At the r²SCAN level, an O vacancy with added F near the interface of Al2O3 on In-terminated InP(001) (0.1 Å into the amorphous Al2O3 from interface 1, the upper cation-terminated (001) face of InP against Al2O3) (remark: one site in one model; shallow levels aren't counted; includes a wider rearrangement of the stack) shows a charge state stable throughout the band gap of InP of 1 e.